Computed values

| Crystal | Space group | System | experiment | Functional | Remark | IP (DD-RSH-CAM) [eV] | Depth of the DD-RSH-CAM conduction band minimum below the vacuum level [eV] |
|---|---|---|---|---|---|---|---|
| SrGeO3 | Pm-3m | (211) surface | - | DD-RSH-CAM, as a correction to r2SCAN | - | 8.33 | 5.10 |
| La3CuSiS7 | P63 | (10-10) surface | - | DD-RSH-CAM, as a correction to r2SCAN+rVV10 | - | 6.32 | 3.30 |
| (110)-oriented KN₂P surface | I-42d, #122 | - | - | DD-RSH-CAM, as a correction to r2SCAN+rVV10 | - | 5.49 | -0.94 |
| (11-1)-oriented Ag₂Al₂SeTe₃ surface | C2, #5 | - | - | DD-RSH-CAM, as a correction to r2SCAN+rVV10 | - | 5.98 | 3.40 |
| (10-10)-oriented MgO₈Zn₇ surface | P3m1, #156 | - | - | DD-RSH-CAM, as a correction to r2SCAN | - | 8.11 | 3.77 |
| (10-10)-oriented hexagonal CdS surface | - | atoms: as cut | CdS (P63mc): ionisation energy 7.21 eV, electron affinity 4.5 eV (approximate value) | DD-RSH-CAM, as a correction to r2SCAN+rVV10 | - | 6.07 | 3.20 |
| (110)-oriented zinc blende CdSe surface | - | - | CdSe (P63mc): electron affinity 4.95 eV (approximate value); CdSe (wurtzite, P63mc): ionisation energy 6.62 eV ((110) face, photothreshold) | DD-RSH-CAM, as a correction to r2SCAN+rVV10 | - | 6.52 | 4.44 |
| (010)-oriented orthorhombic GeN₂Zn surface | Pna2₁, #33 | atoms: as cut | - | DD-RSH-CAM, as a correction to r2SCAN+rVV10 | - | 6.71 | 2.90 |
| (010)-oriented orthorhombic MgN₂Si surface | Pna2₁, #33 | atoms: as cut | - | DD-RSH-CAM, as a correction to r2SCAN+rVV10 | - | 7.01 | 0.52 |
| (100)-oriented Be₂Lu₂O₇Si surface | P-42₁m, #113 | - | - | DD-RSH-CAM, as a correction to r2SCAN+rVV10 | about 0.6 eV more on a face of like energy | 8.50 | -0.03 |
| (01-12)-oriented CaF₆Sn surface | R-3, #148 | - | - | DD-RSH-CAM, as a correction to r2SCAN+rVV10 | - | 14.99 | 2.28 |
| (100)-oriented AgAsF₆ surface | Fm-3m, #225 | - | - | DD-RSH-CAM, as a correction to r2SCAN+rVV10 | the crystal distorts in a learned potential | 11.41 | 3.01 |
| Li2CaGeO4 | I-42m | (001) surface | - | DD-RSH-CAM, as a correction to r2SCAN+rVV10 | - | 7.39 | -0.81 |